* clean Cu(110) surface after uptake of 11.2 Cl atoms/nm², in-plane supercell area: 0.72 nm2: r²SCAN+rVV10 (remark: a rebuilt layer, which a real surface needn't reach; from a provisional projection) mean Cl-Cu ICOHP for added chlorine bonded to 3 Cu -1.40 eV, ICOBI_avg (Cl–Cu) for added Cl with 3 Cl–Cu bonds 0.19